First-principles data

crystal; symmetry; system; functional; result
4H-SiC; P63mc; Ti substituting for Si (site 1 of 2), 25% Ti; HSE06; "lattice parameter a 3.134 angstrom; length of lattice vector c 10.30 angstrom; average distance from the dopant site to its 4 nearest neighbors 1.990 angstrom; lattice volume change on a per-atom basis 6.465 %"
fergusonite LaNbO4; -; O-site P (P_O) (site 2 of 2), 1 in every 16 substituted; PBEsol; "lattice parameter a 7.476 angstrom; unit-cell edge length b 11.87 angstrom; length of lattice vector c 5.253 angstrom; mean separation between the doped site and its nearest neighbour (NN) 2.390 angstrom; lattice volume change on a per-atom basis 4.624 %"
Hg3 Te7 Zn4; P1; Zn-site In (In_Zn) (site 2 of 4), 1 in every 8 substituted; r2SCAN; "lattice parameter a 4.496 angstrom; unit-cell edge length b 10.09 angstrom; length of lattice vector c 11.05 angstrom; average distance from the dopant site to its 4 nearest neighbors 2.881 angstrom; lattice volume change on a per-atom basis 2.831 %"
Ag1 Al2 Cu1; P3m1; -; r2SCAN; "lattice parameter a 2.852 angstrom; length of lattice vector c 8.573 angstrom"